Formula & System & Theory & Remark & Result \\
\hline
amorphous HfO2 with 6.7 OH per nm² & reaction O-H* + HfCl4 → O-HfCl3* + HCl at a full inhibitor layer of dichlorodimethylsilane (bound by SiMe2Cl2 + H* → SiC2H6Cl* + HCl; 3.3 per nm²), less one molecule per cell,, 1.19 nm² cell & r2SCAN+rVV10 & not checked against measurements; one patch of a glass that a learned potential made & transition-state energy (relative to the separated reactants) -0.05 eV; activation barrier (from the adsorbed state) 1.17 eV; shift of the transition-state energy by the inhibitor (inhibited less uninhibited surface, each at its best site) 1.60 eV; reaction energy (from the separated reactants to the adsorbed products) -0.35 eV; reaction energy (from the separated reactants to the separated products) -0.23 eV \\
(2×1)-O/W(110) with 1/2 ML of O at 3-fold sites & reaction Ru(EtCp)2 → C14H17Ru* + H* (by C-H scission, on the surface's metal atoms; Ru(EtCp)2 = bis(ethylcyclopentadienyl)ruthenium) at a full inhibitor layer of aniline (bound by aniline → C6H6N* + ½ H2; 3.5 per nm²), less one molecule per cell,, surface cell area 1.70 nm², p = 10 Pa & transition-state theory on optB88-vdW//r2SCAN+rVV10 & not checked against measurements; with estimated vibrations & Arrhenius activation energy of the reaction from the adsorbed state (250 °C) 1.32 eV; log10 of the rate constant of the reaction from the adsorbed state in s⁻¹ (250 °C) 0.8; log10 of the reverse rate constant in s⁻¹ (250 °C) 4.3; log10 of the reaction probability per collision (250 °C) -5.2 \\
disordered RuO2 layer on Ru(0001), with 3.8 OH per nm² (a model of ruthenium's native oxide) & reaction hexyne → C6H9* + H* (by C-H scission; hexyne = 3-hexyne), 1.57 nm² cell, gas at 10 Pa & transition-state theory on optB88-vdW//r2SCAN+rVV10 & r2SCAN+rVV10 missed its lab check on sticking probabilities; its electronic state is in doubt; one patch of a glass that a learned potential made; the product can fall back, so it assumes a further step that takes 1 s; with estimated vibrations & log10 of the net rate per site in s⁻¹, ignoring competing reactions (150 °C) -7.1; log10 of the net rate per site in s⁻¹, ignoring competing reactions (250 °C) -8.7; log10 of the net rate per site in s⁻¹, ignoring competing reactions (350 °C) -9.8; log10 of the net rate per site in s⁻¹, ignoring competing reactions (450 °C) -10.6 \\
bare Pt(111) & reaction MoO2Cl2 → MoO2Cl* + Cl* at a full inhibitor layer of pyridine (bound by pyridine → C5H4N* + ½ H2; 4.2 per nm²), 1.67 nm² cell, gas at 10 Pa & transition-state theory on r2SCAN+rVV10 & not checked against measurements; from a constrained structure, not a true saddle; the adsorbed precursor is ionized, so this holds only at about one per cell; the inhibitors move aside, over an unknown barrier; the top may be a constrained point on the way into the layer; with estimated vibrations & Arrhenius activation energy of the reaction from the adsorbed state (400 °C) 0.49 eV; log10 of the prefactor of the reaction from the adsorbed state in s⁻¹ (400 °C) 12.6; log10 of the rate constant of the reaction from the adsorbed state in s⁻¹ (400 °C) 9.0; log10 of the forward rate per site in s⁻¹, ignoring the reverse reaction (400 °C) 2.9 \\